We ran one-shot HSE06 on r2SCAN+rVV10 orbitals and geometries on a free-standing (-111) slab of monoclinic (P21/c) Hf₀.₅Zr₀.₅O₂ with 5 cation layers (Hf and Zr in alternate planes, with 1 × (O replaced by 2 F) on each face per 44 Å² cell) (remark: not checked against measurements; the k-mesh can miss a band edge) and found that its ionisation energy (face with the higher vacuum level) is 8.21 eV, its ionisation energy (face with the lower vacuum level) is 8.12 eV, its electron affinity (face with the higher vacuum level) is 2.61 eV, its electron affinity (face with the lower vacuum level) is 2.53 eV and its computed band gap (counting any surface states) is 5.59 eV.
We ran r2SCAN+rVV10 on an unsupported (011) nanosheet comprising 8 cationic layers of orthorhombic Pca21-HfO₂ (polar axis c, 1×2 cell, with 1 × (OH⁻ added on the positive face and H⁺ added on the negative face) per 74 Å² cell) (remark: the same calculation in HSE06 missed its lab check; sensitive to the arrangement of H; the k-mesh can miss a band edge) and found that its ionisation energy (from the bulk band edge, polarization's positive face) is 6.42 eV and its ionisation energy (from the bulk band edge, polarization's negative face) is 6.94 eV.
When an unsupported (111) nanosheet comprising 3 cationic layers of orthorhombic Pca21-ZrO₂ (polar axis c, with 1 × (F⁻ added on the positive face and O replaced by F on the negative face) per 46 Å² cell) is calculated with one-shot HSE06 on r2SCAN+rVV10 orbitals and geometries (remark: this method missed its lab check; the k-mesh can miss a band edge), the ionisation energy (from the bulk band edge, polarization's positive face) is 8.33 eV and the ionisation energy (from the bulk band edge, polarization's negative face) is 8.01 eV.
When a substrate-free ultrathin film of anatase-type TiO₂ (parent space group I41/amd, (112) orientation, 6 cation layers) (with 1 NH3 taken up on each face per 29 Å² cell) is calculated with one-shot HSE06 on r2SCAN+rVV10 orbitals and geometries (remark: not checked against measurements; sensitive to the arrangement of H; the k-mesh can miss a band edge), the ionisation energy (mean of both faces) is 6.95 eV.